Tl$_{4}$SiS$_{4}$ (space group Cc, No. 9) by r2SCAN -> mean atomic volume 28.4 A^3/atom